Computed values

When ordered AlSb0.5As0.5 (I-42d) is calculated with HSE06, the volume is 25.9 Å³ per atom.
When ordered Ba0.75Sr0.25Si2 (P-3m1) is calculated with r2SCAN, the volume is 25.1 Å³ per atom.
We ran r²SCAN+rVV10 on CsIn3Te4 (C2/c) and found that its volume is 41.0 Å³ per atom.
We ran r2SCAN on CaWN2 (R3m) and found that its volume is 11.3 Å³ per atom.